Computed values

| Formula | Symmetry | Case | Functional | Result |
|---|---|---|---|---|
| BaMgAg | Pnma | Li substituting for Mg, 1 in 8 | DFT (PBEsol) | electronic density of states near the Fermi level (within about 0.4 eV) 0.691 states/eV per atom |
| Zr₆AlO | #148 | neutral vacant aluminum site, supercell size: 32 atoms | HISS | electronic density of states near the Fermi level (within about 0.4 eV) 0.661 states/eV per atom |
| Ba₂Pt₆GeAs | #166 | phosphorus at the arsenic position, 1 of 4 replaced | rev-vdW-DF2 | electronic density of states near the Fermi level (within about 0.4 eV) 0.402 states/eV per atom |
| KFeF₃ | #221 | oxygen at the fluorine position, 16.7% O doping | HSE06 hybrid DFT | electronic density of states near the Fermi level (within about 0.4 eV) 0.190 states/eV per atom; spin polarization near the Fermi level -100 %; net spin magnetisation per cell 9 μB |